* a Si dangling bond (backed by two Si and one O) near the interface of SiO2 on Si0.75Ge0.25(001) strained to Si, 0.8 Å into the Si0.75Ge0.25 from interface 2: HSE06 (remark: one site in one model; this method failed its lab check on Si and SiC) transition level above valence band of Si0.75Ge0.25 (+1/0) 0.31 eV, transition level below conduction band of Si0.75Ge0.25 (+1/0) 0.60 eV, transition level above valence band of amorphous SiO2 (+1/0) 4.70 eV, transition level below conduction band of amorphous SiO2 (+1/0) 2.77 eV
* O vacancy with added 2 F near the interface of HfO2/SiO2 on Si0.75Ge0.25(001) strained to Si, in amorphous SiO2, 0.1 Å from interface 1, where SiO2 meets the top (001) surface of Si0.75Ge0.25: HSE06 (remark: one site in one model; one charge is only metastable; this method missed its lab check) transition level above valence band of Si0.75Ge0.25 (+2/0) -0.85 eV, transition level above valence band of Si0.75Ge0.25 (+1/0) -1.79 eV